Task: estimate the r2SCAN+rVV10 result for As<sub>35</sub>Ga<sub>18</sub>In<sub>17</sub>MnTe (space group Pm).
Answer: volume per atom 25.3 Å^3/atom

Q: What does DFT-r2SCAN give for CaBaLiRbH₆ (space group R3)?
A: The volumetric mass density is 2.94 g cm⁻³ and the crystal binding energy relative to isolated atoms is 2.54 eV atom⁻¹.